First-principles data

hydroxylated monoclinic HfO2(-111), with 2.3 terminal OH and 2.3 bridging OH per nm², C atom (in C10H24N3W; bonded to 3 H and C; 2.3 Å above the adsorbate-free surface's top heavy atom; one of 3 alike) of the adsorbed product of the step O-H* + W(NtBu)2(NMe2)2 → O-W(NtBu)2(NMe2)* + HNMe2, coverage 0.76 per nm² by r2SCAN+rVV10 (remark: the product may have lower forms) → bonded C–H distance 1.09 Å, carbon–carbon bond length 1.53 Å
bare (10-10)-oriented β-Si3N4 surface, surface N atom (bonded to 4 Si; 1.9 Å below the adsorbate-free surface's top heavy atom) beside intact adsorbed acetic acid, surface coverage 0.76 nm⁻² by HSE06 ΔSCF on r2SCAN+rVV10 geometries (remark: its lab check passed, but had no case like this; at best metastable, as a reacted form is lower; a bond of the surface opens) → N 1s core-level binding energy (CLBE, from the surface's pre-adsorption vacuum level, aligned to one measured peak) 404.43 eV, EB(N 1s) − EB(substrate N 1s) 0.84 eV
polar orthorhombic HfO2 (space group 29) with cation-site Ca at 6.25% and compensating O vacancies on 3.12% of the O sublattice, epitaxially strained to the (111) plane of the polar phase at 0% biaxial strain, in its own lowest-energy orientation, single Hf30Ca2O62 SQS by HSE06 on r2SCAN+rVV10 geometries (remark: not checked against measurements) → energy above the polar Pca2_1 film 0.0 meV per formula unit
In-Ga-Zn oxide (amorphous, 1:1:4 metal atomic ratio), Zn atom (neighbours O at 1.91, 2.03 and 2.04 Å; H at 1.73 Å; nearest metal In at 3.13 Å; 1.58 Å from the defect) at an O vacancy holding one H (charge 0; as H on metal; the missing O was bonded to 1 In and 2 Zn; nearest metals Zn at 1.6 Å, In at 2.1 Å, In at 2.5 Å, Ga at 3.0 Å and Zn at 3.0 Å) by HSE06 on r2SCAN geometries (remark: not checked against measurements; a learned potential made the glass; the isotropic part lacks core polarization; this form is never the stable one in HSE06) → isotropic ⁶⁷Zn hyperfine coupling constant -7.6 MHz, principal ⁶⁷Zn HFCC (smallest in magnitude) -5.5 MHz, principal ⁶⁷Zn hyperfine coupling constant of intermediate magnitude -7.6 MHz, principal ⁶⁷Zn HFCC (largest in magnitude) -9.9 MHz
In-Ga-Zn oxide (amorphous, 1:1:2 metal atomic ratio), O atom (neighbours Ga at 1.86 Å (which has 4 O), Zn at 1.97 Å (4 O), Zn at 2.10 Å (4 O), In at 2.39 Å (6 O)), quenched structure 7, no defects by r2SCAN ΔSCF (remark: not checked against measurements; a learned potential made the glass) → O 1s chemical shift in binding energy, referenced to the average of all O sites in the defect-free film 0.45 eV
vacant C site near the interface of SiO2 on 4H-SiC(1-100), on the 4H-SiC side, 3.8 Å from interface 2, site with 4 Si nearest neighbors by DFT-HSE06 (remark: one site in one model; this method missed its lab check) → (+1/0) charge transition level above the VBM of amorphous SiO2 4.03 eV, (+1/0) charge transition level below the CBM of amorphous SiO2 3.44 eV, ε(0/-1) − E_VBM, 4H-SiC 2.69 eV, 0/-1 charge-transition level with respect to the 4H-SiC CBM, positive below it 0.44 eV, (0/-1) charge transition level above the VBM of amorphous SiO2 5.18 eV, (0/-1) charge transition level below the CBM of amorphous SiO2 2.29 eV
amorphous Ga-Zn oxide (Ga:Zn = 2:1), Ga atom (bonded to 5 O at 1.85 to 1.97 Å), defect-free, quenched sample 8 by LAK on r2SCAN geometries (remark: such values missed their lab check; a learned potential made the glass) → ⁷¹Ga quadrupolar coupling constant C_Q -11.6 MHz
a single N adatom on bare InAs(110) by HSE06//r2SCAN+rVV10 (remark: the same calculation in r2SCAN+rVV10 missed its lab check on barriers; the adatom is metastable, as it's lower once it enters or rearranges the surface; it may sink or react before it hops) → adatom migration barrier for hopping in the most favourable direction 1.158 eV
α-Al2O3, complex formed by a lanthanum substitutional on aluminum and the oxygen vacancy, energetically preferred configuration in each charge state by DFT-HSE06 (remark: the supercell may bias an open shell's anisotropy; not checked against measurements) → minimum eigenvalue of the elastic dipole tensor P(q = +1), electron chemical potential at the VBM (positive for a defect that expands the host) 19.9 eV, P2 (principal elastic dipole components ordered P1 ≤ P2 ≤ P3, positive = expansive), q = +1, EF = E_VBM 20.9 eV, largest principal value of the elastic dipole tensor in charge state +1 with the Fermi level at the VBM (positive for lattice expansion) 26.4 eV
bare Ir(111), ordered monolayer of the phosphonic acid C6H7O3P (R-PO(OH)2 → RPO3* + H2, R = phenyl), 3.93 molecules per nm², 2 per cell by BEEF-vdW on rev-vdW-DF2 geometries (remark: not checked against measurements; a thicker slab probably binds a little more strongly) → monolayer formation energy per molecule from the uncoated substrate and the vapor (negative values favorable) -0.68 eV
4H-SiC in P63mc, palladium substitutional on silicon, 4H polytype, charge -1, spin 3/2, on the hexagonal site of Si, about C3v symmetry, nucleus: Si with 4 C at 1.83 to 1.90 Å, 3.09 Å from the atom with the most spin, mean of 6 alike by DFT-HSE06 → atomic spin population (Voronoi partitioning) 0.023 electrons, p-projected spin magnetization within the atom's PAW sphere -0.002 electrons, d contribution to the site's PAW-sphere spin magnetisation 0.011 electrons
Ru in P63/mmc, cleavage through a sheet of interstitial H in the (0001) plane, 5.26 H per nm² or 1 per 3 primitive cells of the plane, neutral cell, cut between atomic planes 2.13 Å apart by RPBE on rescaled r2SCAN geometries → change in relaxed ideal work of fracture per H atom (energy at the new surface minus that in the bulk, negative if embrittling) -0.96 eV, change in relaxed work of separation ΔW_sep/W_sep,0 relative to the pure crystal -16.3 %